r²SCAN gives a-Fe₆₉B₂₆Hf₅ (remark: a learned potential made the glass) a ρ of 7.932 g/cm³, a mean coordination number ⟨r⟩ of 12.1, a mean bond length ⟨d⟩ of 2.465 Å and an energy of formation of -0.0424 eV/atom. r2SCAN+rVV10 predicts that melt-quenched amorphous 53.5TiO₂–39.6SiO₂–7Y₂O₃ (mol%) (remark: a learned potential made the glass) has a ρ of 3.463 g/cm³, a Young's modulus E of 97.7 GPa, an avg. CN of cations of 5.04, a mean bond length ⟨d⟩ of 1.898 Å and an energy of formation of -3.23 eV/atom.